Simulation summary

crystal  space group  system  theory  valence band maximum below the vacuum level [eV]
CaMg3(CO3)4  R32  (11-23) surface, ending in O over 2 O and C, from the bulk band edges  DFT-HSE06  7.80